Compound & Space group & System & Method & Remark & Computed band gap [eV] & measured \\
\hline
ordered Ni$_2$Sn$_{0.5}$Ge$_{0.5}$S$_4$ & F$\bar{4}$3m & - & DFT-LDA & - & 0.00 & - \\
Fe$_2$Ce$_2$O$_3$S$_2$ & I4/mmm & - & GGA-PBEsol & - & 0.00 & - \\
ZrTa2C & Cmmm & (100) surface, 7.2 Å film & r²SCAN & - & 0.00 & - \\
Rh$_2$BaSb(10$\bar{1}$0) surface & R$\bar{3}$m & 7.8 Å film & HSE & - & 0.00 & - \\
PdCo$_2$La$_6$ & - & film, in (11$\bar{2}$0) orientation,, about 14 Å thick ({10-10} on the underlying hexagonal axes), with Y for the outermost La & HSEsol & - & 0.00 & - \\
Y4RuPt3 & P4/mmm & (110) surface, 4.8 Å film & HSE & - & 0.00 & - \\
Sc$_2$SiS & - & film, in (11$\bar{2}$0) orientation,, about 7 Å thick ({110} on the underlying cubic axes), with Ga for the outermost Sc & r²SCAN & - & 0.00 & - \\
La2RuRh3Si2P2 & C2 & - & r²SCAN & - & 0.00 & - \\
iron(II) fluoride (FeF$_2$) & C2/m & (110) facet, 3.7 Å film & HSE & not the ground state & 1.03 & - \\
MgPdGa & P-62m & (10-10) surface, 8.5 Å film & r2SCAN+SOC & - & 0.00 & - \\
Ni$_4$Co$_3$Fe$_2$(100) surface & C2/m & 10.0 Å film & HSE & - & 0.00 & - \\
Zn$_2$BaSi$_2$ & I4/mmm & - & HSE & - & 0.00 & - \\
Pb$_2$AlTi$_5$(101) surface & I4/mcm & 11.6 Å film & HSE12s & - & 0.00 & - \\
ordered Ba$_{0.5}$Ca$_{0.5}$ZnSn & P$\bar{3}$m1 & - & HSE & - & 0.00 & - \\
calcium orthostannate (Ca$_2$SnO$_4$) & Pbam & - & HSE12s & - & 4.79 & band gap 5.05 eV \\
Ga$_3$InBP$_5$ & R3m & - & HSE & - & 0.86 & - \\
Cu$_2$Ni$_3$Co & P4mm & - & HSE & - & 0.00 & - \\
neptunium trichloride (NpCl$_3$) & P6$_3$/m & (0001) facet, 10.5 Å film & r²SCAN & - & 1.45 & - \\
Hf6InN & R-3 & (11-20) surface, 8.4 Å film & HSE & - & 0.00 & - \\
B$_5$P$_2$AsSb$_2$(11$\bar{2}$0) surface & R3m & 5.2 Å film & HSE & - & 0.00 & - \\
In$_2$CdGeAs$_4$ & I$\bar{4}$2m & - & GGA-PBEsol & - & 0.00 & - \\
NbW4Mo & P3m1 & (11-20) surface, 9.0 Å film & HSE & - & 0.00 & - \\
CsNaPtAs2 & Cmcm & (100) surface, 6.8 Å film & HSE & - & 1.20 & - \\
Na2CdSnS4 & I-4 & (100) surface, 16.1 Å film & HSE & - & 2.95 & - \\